Simulation summary

crystal & space group & case & functional & result \\
\hline
Ga2 In2 S1 Se3 & P3m1 & - & PBE+D3(BJ) & theoretical largest eigenvalue gap in the neighborhood of the Fermi level 0.623 eV; theoretical occupied-unoccupied gap 0.623 eV \\
Mg1 Se2 Zn1 & R3m & (11$\bar{2}$0)-oriented surface, t$_{film}$ = 4.1 Å & GGA-PBEsol & γ$_{surf}$ 0.37 J m⁻² \\